DFT results

Ru (P63/mmc), cleavage through a sheet of Ag on Ru sites in the (0001) plane, 3.95 Ag per nm² or 1 per 4 primitive cells of the plane, neutral cell, cut between atomic planes 2.13 Å apart | RPBE on rescaled r2SCAN geometries (remark: the same calculation in r2SCAN missed its lab check) | E$_{seg}$ per Ag atom (bulk → relaxed cleavage surface, negative values weaken cohesion): -1.74 eV | change in relaxed work of separation ΔW$_{sep}$/W$_{sep}$,0 relative to the pure crystal: -22.1 %